- Y4Hf3O12 (P-1): r2SCAN meta-GGA Pugh ratio (K/G) 2.16, compressional wave velocity 6.24 km s⁻¹, speed of sound (transverse waves) 3.34 km s⁻¹, average elastic wave velocity vm 3.73 km s⁻¹, ΘD 472 K, κph,min 1.3 W/(m·K)
- Ga2Pt5La (Immm): r2SCAN meta-GGA (remark: metallic, and in good metals electrons carry most of the heat) Pugh ratio (K/G) 2.89, compressional wave velocity 4.10 km s⁻¹, speed of sound (transverse waves) 2.00 km s⁻¹, average elastic wave velocity vm 2.24 km s⁻¹, ΘD 256 K, κph,min 0.66 W/(m·K)